Task: estimate the r2SCAN+rVV10 result for the reaction O-BCl2* + H2 → O-BHCl* + HCl (co-reactant's ligand exchange; following O-H* + BCl3 → O-BCl2* + HCl; the grafted B is bonded to one O of the surface) on α-cristobalite SiO2(101) slab with 4.9 single Si–OH groups per square nanometer of surface (periodic cell with a 1.63 nm² cross section).
Answer: highest occupied level of the slab (before the step, relative to vacuum) -8.25 eV, lowest unoccupied level of the slab (before the step, relative to vacuum) -1.65 eV and change in the cell's outward dipole (at the transition state, from the surface before the step) 0.04 e Å

Task: estimate the r2SCAN+rVV10 result for a free-standing (101) film of 4 cation layers cut from polar orthorhombic (Pca21) HfO2 (polar axis c, bare) (remark: not checked against measurements; includes the effect of the field from its faces' net charge; it may have no barrier to the lower form; only metastable).
Answer: energy above the lowest structure found for this film 107 meV per cation